gaseous GaMe(SMe)⁺, singlet, cation of: (methanethiolato)(methyl)gallium; ωB97X-D3(BJ); distance from central Ga to ligand C: 1.910 Å; d(Ga–S): 2.104 Å; C–Ga–S angle: 178 deg
insertion Ga(CH₃)₃(g) + SiH₂(g) → Ga(SiH₂CH₃)(CH₃)₂(g); ωB97X-D3(BJ); bond length r(Ga–C) (reactant 1, reacting bond): 1.97 Å; Mayer bond order of the reacting Ga-C bond in the first reactant: 1.03; first reactant's Hirshfeld charge on gallium: 0.52 e
gaseous GaMeF⁺, singlet, cation of: fluoro(methyl)gallium; ωB97X-D3(BJ); d(Ga–C): 1.905 Å; d(Ga–F): 1.681 Å; C–Ga–F angle: 180 deg
ligand redistribution Ga(CH₃)₃(g) + Zn(C₂H₅)₂(g) → Ga(C₂H₅)(CH₃)₂(g) + Zn(C₂H₅)(CH₃)(g); ωB97X-D3(BJ); r(Ga–C) for the bond formed in the first product: 1.98 Å; Mayer bond order (MBO) of the newly formed Ga–C bond in the first product: 0.99; Hirshfeld partial charge on the Ga atom of the first product: 0.51 e; interatomic distance R(Zn-C) of the newly created bond in the second product: 1.94 Å; Mayer's bond order for the new zinc-carbon bond in the second-listed product: 1.01; charge on the zinc centre in the second product by Hirshfeld partitioning: 0.48 e